PBEsol gives a substitutional Ni impurity at the Al site in zinc aluminum telluride [P$\bar{4}$2m] (1 out of 8) (remark: doubtful: the moment doesn't fit the electron count, so bands are partly filled on this k-mesh) a calculated max. energy gap near E$_F$ of 0.895 eV and a calculated energy gap between occupied and unoccupied states of 0.000 eV.

PBE0 gives a neutral H interstitial in SrBeAsH [P3m1] (36-atom cell) a calculated max. energy gap near E$_F$ of 1.409 eV, a calculated energy gap between occupied and unoccupied states of 0.808 eV, a net spin magnetic moment per cell of 1 Bohr magnetons and a maximum site-projected spin moment of 0.185 Bohr magnetons.